{"compound": "Ge(100)-(2×1) with every dimer capped by one OH and one H, the OH groups aligned on one side of the row", "system": "surface Ge atom (bonded to H and 3 Ge; 1.6 Å below the adsorbate-free surface's top heavy atom) beside reacted SiH2I2 (split into H3IO2Si (with H2O2 from the slab, with no bond to the surface), H (on Ge) and I (on Ge)), coverage 0.78 per nm²", "method": "r2SCAN+rVV10", "remark": "other products may be lower", "internuclear distance of the germanium-hydrogen bond [Å]": 1.53, "min. Ge-Ge bond distance [Å]": 2.44, "maximum bond distance r_max(Ge–Ge) [Å]": 2.48}